{"formula": "tetragonal LuNiBi", "sg": "I-4m2, tetragonal", "case": "Te dopant on a Bi site, biaxial ε∥ = -1% on (001), doping level 1/8", "xc": "DFT-PBEsol", "computed energy separation between the highest filled and lowest empty states [eV]": 0.000}
{"formula": "monoclinic ordered In0.5Ga0.5P", "sg": "Cm, monoclinic", "case": "Hf dopant on an In site (site 1 of 2), Hf doping level: 11.1%", "xc": "DFT-HSE06", "computed energy separation between the highest filled and lowest empty states [eV]": 0.408}
{"formula": "trigonal Cd2AsCl", "sg": "P3m1, trigonal", "case": "(0001) biaxial strain ε∥ = -1.2%, ordered-cell indexing", "xc": "DFT-HSE06", "remark": "doubtful: the step to a band edge, which was taken from another method's bands, may not hold here", "computed energy separation between the highest filled and lowest empty states [eV]": 0.000}
{"formula": "W3MoSe4Te4", "sg": "Pm", "case": "neutral Te vacancy (site 1 of 4), 24-atom cell", "xc": "DFT-HSE06", "computed energy separation between the highest filled and lowest empty states [eV]": 0.180}
{"formula": "InSb", "sg": "P3m1", "case": "neutral In vacancy, 36-atom cell", "xc": "PBE+D3(BJ)", "remark": "doubtful: the moment doesn't fit the electron count, so bands are partly filled on this k-mesh", "computed energy separation between the highest filled and lowest empty states [eV]": 0.000}
{"formula": "monoclinic ordered Si0.5Ge0.5", "sg": "P2/m, monoclinic", "case": "C dopant on a Ge site (next to 1 Ge and 3 Si), on 1 of 12 sublattice sites", "xc": "GFN1-xTB (tight binding)", "computed energy separation between the highest filled and lowest empty states [eV]": 0.000}
{"formula": "tetragonal SiC7", "sg": "P-42m, tetragonal", "case": "neutral Si vacancy, biaxially strained by +0.8% in the (001) plane, cell of 32 atoms", "xc": "DFT-HSE06", "computed energy separation between the highest filled and lowest empty states [eV]": 0.000, "net magnetic moment of the simulation cell (spin only) [Bohr magnetons]": 2, "highest spin magnetic moment among all atomic sites [Bohr magnetons]": 0.285}
{"formula": "trigonal Si3Ge2Sn", "sg": "P3m1, trigonal", "case": "neutral interstitial H atom, +1% biaxial strain in the (0001) plane of the ordered structure, 24-atom supercell", "xc": "DFT-PBEsol", "computed energy separation between the highest filled and lowest empty states [eV]": 0.000}